Simulation summary

With DFT (r2SCAN), we obtain for the (001) surface of scheelite LuNbO4 [I41/a] (8.1 Å film) an electron affinity of 3.6 eV.
Calculations on a two-dimensional crystal of Pt3PdSe8 with HSEsol yield an electron affinity of 4.6 eV.
With DFT (LDA), we obtain for the orthorhombic yttrium nickelate(100) surface (film 5.5 angstroms in thickness) an electron affinity of 5.8 eV.
Calculations on the bismuth oxyselenide(100) surface [C2/c] (film 8.3 angstroms in thickness) with r2SCAN+D4 yield an electron affinity of 2.6 eV.
Calculations on the (010) surface of CdZn2Te3 [Imm2] (13.2 Å film) with hybrid DFT (HSE06) yield an electron affinity of 3.5 eV.
With hybrid DFT (HSE06), we obtain for the K2CdCl4(100) surface [C2/m] (film 22.9 angstroms in thickness) an electron affinity of 2.0 eV.
With hybrid DFT (HSE06), we obtain for the (001) surface of MgZnSi2O6 [C2/c] (9.9 Å film) an electron affinity of 3.4 eV.
Calculations on the BaMgS2(100) surface [Pnma] (film 3.6 angstroms in thickness) with DFT-PBEsol yield an electron affinity of 2.3 eV.
With r2SCAN+D3(BJ), we obtain for a two-dimensional crystal of CdCl2-type cadmium(II) bromide (3-layer) an electron affinity of 4.0 eV.
With DFT-PBEsol, we obtain for the CaZnP(110) surface [C2/m] (film 7.4 angstroms in thickness) an electron affinity of 3.8 eV.
With hybrid DFT (HSE06), we obtain for the pseudobrookite Sc2TiO5(001) surface (film 20.0 angstroms in thickness) an electron affinity of 3.4 eV.
Calculations on the 2H-copper(I) aluminate(10-10) surface (film 12.3 angstroms in thickness) with r2SCAN+D3(BJ) yield an electron affinity of 3.1 eV.
Calculations on the In4AlN2As3(11-20) surface [R3m] (film 5.9 angstroms in thickness) with BLYP yield an electron affinity of 4.1 eV.
Calculations on the Ag2TeI4(100) surface [I4/m] (film 12.0 angstroms in thickness) with DFT-PBEsol yield an electron affinity of 5.0 eV.
Calculations on the (11-20) surface of SrMnF6 [R-3m] (10.7 Å film) with PBEsol+U yield an electron affinity of 6.3 eV.
Calculations on the (010) surface of SrLaAgSTe2 [Cmcm] (14.4 Å film) with BEEF-vdW yield an electron affinity of 3.2 eV.
With hybrid DFT (HSE06), we obtain for the calcium ruthenium trioxide(11-20) surface [R-3c] (film 5.5 angstroms in thickness) (remark: doubtful: the run may have ended in a false, metastable or unconverged electronic or spin state) an electron affinity of 4.0 eV.
With DFT-PBEsol, we obtain for a two-dimensional crystal of ordered In0.25Ga0.75Se (remark: doubtful) an electron affinity of 4.1 eV.
Calculations on a two-dimensional crystal of ordered ScSbSe1.5Te1.5 [Cm] (thickness 1 layer) with HSEsol+SOC (remark: doubtful) yield an electron affinity of 4.2 eV.
With r2SCAN+rVV10, we obtain for the Sc2CrH6(111) surface [Fm-3m] (film 15.0 angstroms in thickness) an electron affinity of 2.3 eV.
Calculations on the (001) surface of VNbO4 [I41/a] (5.1 Å film) with hybrid DFT (HSE06) yield an electron affinity of 4.2 eV.
With DFT (LDA), we obtain for the mercuric selenide(100) surface [Pmmn] (film 10.8 angstroms in thickness) an electron affinity of 5.2 eV.
With DFT-PBEsol, we obtain for the silver gallium oxide(010) surface [Pna21] (film 14.2 angstroms in thickness) an electron affinity of 6.4 eV.
With r2SCAN+SOC, we obtain for the (11-20) surface of Sr3Bi2 [P-3m1] (8.4 Å film) an electron affinity of 3.0 eV.
With HISS, we obtain for the (110) surface of Sn2Zr3Se8 [C2/m] (6.7 Å film) an electron affinity of 4.2 eV.
With DFT (LDA), we obtain for the ordered Si0.5Sn0.5(001) surface [I213] (d_slab = 7.1 Å, hydrogen termination) an electron affinity of 4.0 eV.
Calculations on the (010) surface of K2S2O5 [P21/m] (12.3 Å film) with hybrid DFT (HSE06) yield an electron affinity of 1.8 eV.
With HISS, we obtain for the ordered In0.2Al0.8P(100) surface [I-4] (film 13.1 angstroms in thickness) an electron affinity of 4.1 eV.
With hybrid DFT (HSE06), we obtain for a two-dimensional crystal of Y2OBr2 an electron affinity of 4.0 eV.
With DFT-PBEsol, we obtain for the (100) surface of RbAgHgTe2 [C2/m] (6.9 Å film) an electron affinity of 3.2 eV.
Calculations on the BaIrP(001) surface [Cmce] (film 3.8 angstroms in thickness) with DFT (r2SCAN) yield an electron affinity of 3.8 eV.
With hybrid DFT (HSE06), we obtain for the ordered PbSe0.75Te0.25(110) surface [P4/mmm] (film 6.2 angstroms in thickness) an electron affinity of 3.0 eV.